Simulation summary

According to DD-PBE0 on HSE06 geometries, Mg on Al's site next to N on O's site in α-Al2O3 (R-3c) (charge 0, spin 1, about C1 symmetry, nucleus: Mg with 5 O at 1.90 to 2.13 Å and 1 N at 2.30 Å, part of the defect, 2.3 Å from the atom with the most spin) (remark: the isotropic part lacks core polarization) has a ²⁵Mg isotropic hyperfine coupling constant of 0.86 MHz and a b(²⁵Mg) = (A∥ − a)/2 of -0.61 MHz.
According to HSE06 hybrid DFT, Li on Mg's site next to Na on Mg's site in MgO (Fm-3m) (charge 0, spin 1, about C2v symmetry, nucleus: Mg with 6 O at 2.07 to 2.15 Å, 2.15 Å from the atom with the most spin, mean of 4 alike) (remark: HSE06, which gave the structure, may spread the hole too far; the isotropic part lacks core polarization) has a ²⁵Mg isotropic hyperfine coupling constant of 1.13 MHz and a b(²⁵Mg) = (A∥ − a)/2 of -0.10 MHz.